Bi2MgS4 [C2/m], (100) surface, ending in Bi over S, from the bulk band edges | HSE06 | ionization potential 4.64 eV
ordered Mg₀.₂₅Cd₀.₅Zn₀.₂₅Se [I4̄], substitutional Li impurity at the Mg site, at the chemical potential limit most favorable to the defect | r2SCAN+rVV10 with HSE06 band edges (remark: further charges may be stable) | formation energy with Fermi level in mid gap 0.28 eV
V₆Ga₅ intermetallic [P6₃/mmc], (101̄0) face, top layer V, then Ga | r2SCAN | work function 3.96 eV
TmAl₂ intermetallic [Fd3̄m], (100) face, top layer half a layer of Tm, then 2 Al | r2SCAN | tensile surface stress averaged over directions 1.1 N/m
La₄Zr₃O₁₂ (lanthanum zirconium oxide) [P1], substitutional Nd impurity at the La site, under growth conditions most conducive to the defect, on the 1a site at (0.56, 0.09, 0.26) | r2SCAN with HSE06 band edges (remark: further charges may be stable) | formation energy with Fermi level in mid gap -0.05 eV
BaB₂Se₄ [Cc], substitutional Br impurity at the Se site, under growth conditions most conducive to the defect, on the 4a site at (0.1, 0.22, 0.53) | r2SCAN+rVV10 with HSE06 band edges | formation energy with Fermi level at valence band top (charge +1) 0.13 eV | formation energy with Fermi level at valence band top (charge 0) 2.29 eV | formation energy with Fermi level at valence band top (charge -1) 5.05 eV
Nb₂PdS₆ (niobium palladium sulfide) [C2/m], isolated Si impurity | r2SCAN+rVV10 (remark: it replaces Pd; with a chemical potential of -0.91 eV for the replaced atom) | heat of solution from its element -0.57 eV
ZnGa₂GeN₄ (101) [I4̄2m], top layer half a layer of Zn, then N | r2SCAN | outer atoms move out from slab middle (Zn) -0.37 Å